DFT results

## boron nitride (#216), C replacing B complexed with C replacing B (C_{B}–C_{B}), q = -1, S = 1/2, approximately C1 symmetry
DFT-HSE06 results
remark: this charge is never the stable one
total spin-up minus spin-down population of the B atoms: 0.10 electrons
total spin-up minus spin-down population of the C atoms: 0.52 electrons
total spin-up minus spin-down population of the N atoms: 0.38 electrons